Calculated properties

At the DFT-PBE level, AsGaInP in R3m shows a heat of formation of -0.3 eV/atom.